Calculated properties

Formula, Space group, Functional, Arithmetic mean of the Voigt and Reuss shear moduli [GPa], Hill Young's modulus E_H [GPa], ν_VRH, Polycrystalline longitudinal elastic wave velocity v_l [km s⁻¹], Transverse elastic wave velocity in the polycrystal [km s⁻¹], Elastic Debye temperature θ_D [K]
Al6N5Sb, Cm, MACE-MPA-0 (machine-learned potential), 49.78, 127.4, 0.280, 6.744, 3.731, 517.4